{"formula": "zinc-blende GaAs", "sg": "F-43m", "case": "Si on Ga's site next to Zn on Ga's site, charge 0, atom: As with 1 Si at 2.37 Å, 2 Ga at 2.47 Å and 1 Zn at 2.48 Å, 2.4 Å from the defect", "xc": "r2SCAN ΔSCF", "remark": "such values missed their lab check; one k-point can split like atoms by about 0.3 eV", "change in arsenic 3d binding energy from its perfect-crystal value [eV]": 0.10, "initial-state contribution to the As 3d core-level shift relative to the perfect crystal [eV]": 0.06, "final-state contribution to the As 3d core-level shift relative to the perfect crystal [eV]": 0.04}